{"formula": "Y2Pd3RhGe4", "sg": "C222", "case": "Co substituting for Pd (4-fold site), 1 in 9", "xc": "HISS", "density of electronic states g(E) within roughly 0.4 eV on either side of the Fermi level [states/eV per atom]": 0.341}
{"formula": "Hf5NbN6", "sg": "R32", "case": "neutral antisite Nb on the Hf sublattice (site 2 of 2), calculated in a cell of 48 atoms", "xc": "r2SCAN+rVV10", "density of electronic states g(E) within roughly 0.4 eV on either side of the Fermi level [states/eV per atom]": 0.285}
{"formula": "Cs3KHf4Te8", "sg": "R3m", "xc": "DFT-LDA", "density of electronic states g(E) within roughly 0.4 eV on either side of the Fermi level [states/eV per atom]": 0.511}
{"formula": "V3Sn5Ge", "sg": "C2", "xc": "r2SCAN meta-GGA", "density of electronic states g(E) within roughly 0.4 eV on either side of the Fermi level [states/eV per atom]": 0.417, "spin polarization ratio near the Fermi energy [%]": -13.78, "arithmetic mean of the Voigt and Reuss shear moduli [GPa]": 61.97, "aggregate Young's modulus Y (VRH) [GPa]": 155.1, "highest spin moment of any atom [μB]": 1.462, "excess enthalpy over a mechanical mixture of P6222 VGe2 and P6222 VSn2 [meV/atom]": 32.14}
{"formula": "HfCoSi", "sg": "P4/nmm", "case": "Ni incorporated on the Co sublattice, substituted fraction x = 1/8", "xc": "r2SCAN meta-GGA", "density of electronic states g(E) within roughly 0.4 eV on either side of the Fermi level [states/eV per atom]": 0.579}
{"formula": "Sr2Cu4GeAs3", "sg": "P-4m2", "case": "neutral vacancy on the As sublattice (5-fold site), calculated in a cell of 30 atoms", "xc": "HSE06 hybrid DFT", "density of electronic states g(E) within roughly 0.4 eV on either side of the Fermi level [states/eV per atom]": 0.258}
{"formula": "TaNbMo4P6", "sg": "P-6m2", "xc": "SOGGA", "density of electronic states g(E) within roughly 0.4 eV on either side of the Fermi level [states/eV per atom]": 0.435}
{"formula": "Y6AlSb2", "sg": "P-62m", "xc": "r2SCAN meta-GGA", "density of electronic states g(E) within roughly 0.4 eV on either side of the Fermi level [states/eV per atom]": 1.203}
{"formula": "Mo2V2S5Te3", "sg": "P3m1", "xc": "optB88-vdW", "density of electronic states g(E) within roughly 0.4 eV on either side of the Fermi level [states/eV per atom]": 0.401, "spin polarization ratio near the Fermi energy [%]": -22.40, "highest spin moment of any atom [μB]": 0.771}
{"formula": "NbS", "sg": "P-3m1", "case": "vanadium incorporated on the Nb sublattice, substituted fraction x = 1/18", "xc": "TM", "density of electronic states g(E) within roughly 0.4 eV on either side of the Fermi level [states/eV per atom]": 0.656}
{"formula": "Mg5Si3", "sg": "I4/mcm", "xc": "r2SCAN-L", "density of electronic states g(E) within roughly 0.4 eV on either side of the Fermi level [states/eV per atom]": 0.336}
{"formula": "SrLaPd2As2", "sg": "P-3m1", "xc": "GGA-PBEsol", "remark": "doubtful", "density of electronic states g(E) within roughly 0.4 eV on either side of the Fermi level [states/eV per atom]": 0.351}
{"formula": "NbTi5Si6", "sg": "Immm", "case": "Ge substituting for Si (site 1 of 3), 1 in 12", "xc": "GGA-PBEsol", "density of electronic states g(E) within roughly 0.4 eV on either side of the Fermi level [states/eV per atom]": 0.599}
{"formula": "Hf9TiIn2", "sg": "P4/mmm", "case": "Ta substituting for Hf (site 2 of 4), 1 in 18", "xc": "DFT-LDA", "density of electronic states g(E) within roughly 0.4 eV on either side of the Fermi level [states/eV per atom]": 1.117}
{"formula": "D019 Ni3In", "xc": "r2SCAN meta-GGA", "density of electronic states g(E) within roughly 0.4 eV on either side of the Fermi level [states/eV per atom]": 0.827, "spin polarization ratio near the Fermi energy [%]": -45.46, "highest spin moment of any atom [μB]": 0.325}
{"formula": "Sr2Pt4Zn3In", "sg": "P-4m2", "case": "Tl incorporated on the In sublattice, substituted fraction x = 1/4", "xc": "GGA-PBEsol", "density of electronic states g(E) within roughly 0.4 eV on either side of the Fermi level [states/eV per atom]": 0.353}
{"formula": "ordered Hf2Se0.5S0.5", "sg": "P-6m2", "xc": "MS-PBEl", "density of electronic states g(E) within roughly 0.4 eV on either side of the Fermi level [states/eV per atom]": 0.453}
{"formula": "V3Mo2Sn", "sg": "Cmmm", "xc": "SCAN", "density of electronic states g(E) within roughly 0.4 eV on either side of the Fermi level [states/eV per atom]": 0.832}
{"formula": "RhPt4Pd7", "sg": "P-3m1", "case": "Au substituting for Pt (site 2 of 2), 25% Au", "xc": "r2SCAN+SOC", "density of electronic states g(E) within roughly 0.4 eV on either side of the Fermi level [states/eV per atom]": 1.436}
{"formula": "Y6Si2SbTe3", "sg": "P-1", "case": "neutral antisite Sb on the Si sublattice, calculated in a cell of 36 atoms", "xc": "DFT-LDA", "density of electronic states g(E) within roughly 0.4 eV on either side of the Fermi level [states/eV per atom]": 0.285}
{"formula": "Ca2ZnNAs", "sg": "P4/mmm", "xc": "BEEF-vdW", "density of electronic states g(E) within roughly 0.4 eV on either side of the Fermi level [states/eV per atom]": 0.112}
{"formula": "Hf4BN3", "sg": "Pm-3m", "case": "neutral vacancy on the Hf sublattice (next to 6 N), calculated in a cell of 32 atoms", "xc": "HSE06 hybrid DFT", "density of electronic states g(E) within roughly 0.4 eV on either side of the Fermi level [states/eV per atom]": 0.179}
{"formula": "Ir2Pt2Ni3", "sg": "C2/m", "xc": "HISS", "density of electronic states g(E) within roughly 0.4 eV on either side of the Fermi level [states/eV per atom]": 0.399, "spin polarization ratio near the Fermi energy [%]": 1.49, "highest spin moment of any atom [μB]": 1.384}
{"formula": "Hf3VC2As2", "sg": "P3m1", "xc": "v2-sregTM", "density of electronic states g(E) within roughly 0.4 eV on either side of the Fermi level [states/eV per atom]": 0.449}
{"formula": "D022 NbPd3", "sg": "I4/mmm", "case": "Y substituting for Nb, 1 in 9", "xc": "HISS", "density of electronic states g(E) within roughly 0.4 eV on either side of the Fermi level [states/eV per atom]": 0.303}
{"formula": "Sc4AuSeS2", "sg": "P2/m", "case": "neutral vacancy on the Se sublattice, calculated in a cell of 32 atoms", "xc": "AM05", "density of electronic states g(E) within roughly 0.4 eV on either side of the Fermi level [states/eV per atom]": 0.615}
{"formula": "Ta3RhCo8", "sg": "P2/m", "case": "Zr incorporated on the Ta sublattice (next to 10 Co and 2 Rh), substituted fraction x = 1/6", "xc": "SOGGA", "density of electronic states g(E) within roughly 0.4 eV on either side of the Fermi level [states/eV per atom]": 1.153}
{"formula": "Co5Cu", "sg": "Pm", "xc": "OFR2", "density of electronic states g(E) within roughly 0.4 eV on either side of the Fermi level [states/eV per atom]": 0.843, "spin polarization ratio near the Fermi energy [%]": -63.08, "highest spin moment of any atom [μB]": 1.718}
{"formula": "PtAu5Zn2", "sg": "Pm", "case": "two dopants in close proximity", "xc": "r2SCAN meta-GGA", "density of electronic states g(E) within roughly 0.4 eV on either side of the Fermi level [states/eV per atom]": 0.319}
{"formula": "ZrMo3S5Te3", "sg": "P3m1", "case": "As incorporated on the S sublattice (site 4 of 5), substituted fraction x = 1/20", "xc": "HSE06+D3(BJ)", "density of electronic states g(E) within roughly 0.4 eV on either side of the Fermi level [states/eV per atom]": 0.169, "spin polarization ratio near the Fermi energy [%]": 14.60, "highest spin moment of any atom [μB]": 0.206}
{"formula": "Pd3Au", "sg": "I4/mmm", "xc": "MS-B86bl", "density of electronic states g(E) within roughly 0.4 eV on either side of the Fermi level [states/eV per atom]": 1.426}
{"formula": "TaVPt6", "sg": "P4/mmm", "case": "neutral antisite Ta on the Pt sublattice (next to 8 Pt and 4 V), calculated in a cell of 32 atoms", "xc": "GGA-PBEsol", "density of electronic states g(E) within roughly 0.4 eV on either side of the Fermi level [states/eV per atom]": 0.898, "spin polarization ratio near the Fermi energy [%]": 44.39, "total magnetization of the cell [μB]": 6.992, "highest spin moment of any atom [μB]": 1.520}